TiCo5 (space group F-43m), on the lattice of HfCo5; DFT-r2SCAN (remark: doubtful); magnetic moment per atom 1.3 μB per atom
Fe8Ag (space group I4/mmm), spins ferromagnetic; BEEF-vdW; magnetic moment per atom 2.3 μB per atom
NbMn2S6 (space group C2/m); PBEsol+SOC; magnetic moment per atom 0.6 μB per atom
Ru2CoPtNi2 (space group P4mm); DFT-PBEsol; magnetic moment per atom 0.2 μB per atom
MnPd3Ni12 (space group P4/mmm); DFT-HSE06; magnetic moment per atom 1.0 μB per atom
CuCl2, nanosheet, +2.4% uniaxial strain in its plane, at right angles to a shortest lattice vector; HSE03; magnetic moment per atom 0.3 μB per atom
Mn2SnAl (space group P4/mmm); DFT-r2SCAN (remark: doubtful: it relaxed to a cell whose proportions differ from the given one's by over 8%); magnetic moment per atom 1.7 μB per atom
Co2In (space group P6_3/mmc); AM05; magnetic moment per atom 0.9 μB per atom